At the MS2 level, InCaNaF6 (P3) (remark: doubtful: it includes the strain energy of another functional's geometry) shows an enthalpy of formation of -3.0 eV/atom.
According to LDA, Tl2InH3F6 (C2/m) has a calculated electronic band gap of 2.5 eV.
At the r2SCAN level, InCu2Rh (P4/mmm) (remark: without LO-TO splitting) shows a top zone-centre optical mode of 225 cm^-1.
In experiments on BaAl2Si2O8 (phase not stated), the formation enthalpy is -4222.1 kJ/mol, or -3.3661 eV/atom (298 K). According to PBEsol, BaAl2Si2O8 (P-3) has an enthalpy of formation of -3.1 eV/atom.
At the r2SCAN level, C49-titanium disilicide (uniaxial [001] strain of +4.5%) (remark: without LO-TO splitting) shows a top zone-centre optical mode of 437 cm^-1.
According to HISS+SOC, SnLaAl (P4/nmm) has a D(E) averaged from about 0.2 eV below to about 0.2 eV above EF of 0.521 states/eV per atom.
According to r2SCAN+D4, Cu4K3RbO4 (Imm2) has a formation energy referenced to the Cmcm phases of KCuO and RbCuO of 5.062 meV/atom.
At the rVV10 level, 1T-hafnium disulfide shows a cell volume per atom of 23 A^3/atom.
At the r2SCAN+rVV10 level, Sr2CaSb2 (Cmc21) shows a calculated direct gap Eg,dir of 1.591 eV.
According to PET-OMAD-S (machine-learned potential), Sc4AsSb2Bi (P2/m) has a wavenumber of the lowest-lying optical phonon at the Brillouin zone centre (negative if imaginary) of 64.92 cm^-1.
At the HSE06 level, NiCuGe3O8 (Cm) shows a calculated electronic band gap of 3.6 eV.
According to r2SCAN, InRh7 (Fm-3m) has an enthalpy of formation of -0.1 eV/atom.
According to r2SCAN, pyrochlore lutetium stannate has an enthalpy of formation of -2.8 eV/atom.
At the PET-OMAD-S (machine-learned potential) level, MoV (P4/mmm) (superlattice with 3/3 periodicity) shows a bulk modulus B of 213 GPa.
According to PBEsol, Sc3Pd2Pt (P4/mmm) has a ρλ product along [001] of 8.211 10⁻¹⁶ Ω m².
Experiment gives unstrained SiC (6H, P63mc) an electronic permittivity of 6.7 (300 K) and a refractive index of 2.6 (visible range). At the r2SCAN level, 6H-silicon carbide (P6_3mc) ((11-20) in-plane biaxial strain of +3%) shows a wavenumber of the lowest-lying optical phonon at the Brillouin zone centre (negative if imaginary) of 142.9 cm^-1, a ⟨ε∞⟩ of 6.779 and a long-wavelength index of refraction (isotropic average) of 2.604.
At the HSE06 level, hexagonal tungsten mononitride (P-6m2) ((10-10) in-plane biaxial strain of -1%) shows a wavenumber of the lowest-lying optical phonon at the Brillouin zone centre (negative if imaginary) of 497.2 cm^-1.
According to WC, In2Ge2Ga2Te3Se3 (Amm2) has a D(E) averaged from about 0.4 eV below to about 0.4 eV above EF of 0.316 states/eV per atom.
At the PET-OMat-S (machine-learned potential) level, Be2CuScTe4 (I-42m) shows a bulk modulus B of 49 GPa.
According to r2SCAN, VZrHf2N2 (Pm) (at the lattice parameters of Hf2TiVN2) has a room-temperature resistivity of 35 μΩ-cm.
At the r2SCAN level, GaAuLaBa (F-43m) shows an enthalpy of formation of -0.6 eV/atom.
According to vdW-DF3-opt2, CdK2SiO4 (I-4) has a conduction-band effective mass of 0.46 m_e.
At the r2SCAN level, LaNiGe2 (R-3m) shows a D(E) averaged from about 0.2 eV below to about 0.2 eV above EF of 0.330 states/eV per atom, an average band velocity magnitude at EF of 5.704 10⁵ m/s, an isotropically averaged Drude plasma energy of 3.997 eV, a basal-plane Drude plasma energy ħω_p of 4.047 eV, a bare c-axis plasma frequency ωp,c of 3.894 eV and an orientation-averaged ρλ product of 19.47 10⁻¹⁶ Ω m².
According to PBEsol, ZnCdMg2S4 (R3m) has a cell volume per atom of 22 A^3/atom.
At the HSE06 level, GdAgGa2Al (I-4m2) shows a net spin moment of 1.4 μB per atom.
At the r2SCAN level, Zn2Cu3Sr (P6/mmm) (at the lattice parameters of SrRh3Zn2) shows a ρλ product along [001] of 7.260 10⁻¹⁶ Ω m².
According to SCAN, ordered Hg0.5Zn0.5S (Pmn2_1) has a calculated electronic band gap of 0.8 eV.
According to HSE06, titanium orthosilicate (Cmmm) (at 15 GPa) has a calculated electronic band gap of 2.7 eV.
According to MN12-SX, NaPN2 (Fd-3m) has a calculated electronic band gap of 1.2 eV.
According to HSE06, barium metavanadate (Pbam) (remark: without LO-TO splitting) has a top zone-centre optical mode of 1038 cm^-1.
At the MACE-MPA-0+D3(BJ) (machine-learned potential) level, CdAg2SiS4 (Pmn2_1) ((010) in-plane biaxial strain of -2.4%) shows a cell volume per atom of 22 A^3/atom.
According to PBEsol, TaHfSi2C4 (P3m1) has a D(E) averaged from about 0.2 eV below to about 0.2 eV above EF of 0.260 states/eV per atom, a polycrystalline shear modulus in the Voigt-Reuss-Hill approximation of 59.12 GPa, an E_Hill of 160.9 GPa, a C11 of 339.6 GPa, a C12 of 110.2 GPa and a C13 of 115.5 GPa.